{"compound": "Au4In3Sb", "space_group": "Cmmm", "method": "r2SCAN", "remark": "doubtful: the cells may differ in a second way, such as a distortion that only some of them made, so their differences needn't come from the stated change", "ΔE vs. I4/mmm order [meV/atom]": 9.066}
{"compound": "Mg4Pd3Cu", "space_group": "Cmcm", "method": "LDA", "remark": "doubtful: it includes the strain energy of another functional's geometry", "ΔE vs. I4/mmm order [meV/atom]": 0.263}
{"compound": "PtRhNiAl3", "space_group": "P4mm", "method": "AM05", "remark": "doubtful: it includes the strain energy of another functional's geometry", "ΔE vs. I4/mmm order [meV/atom]": 6.913}
{"compound": "NaAcPb2S4", "space_group": "F222", "method": "r2SCAN", "ΔE vs. I4/mmm order [meV/atom]": 19.00}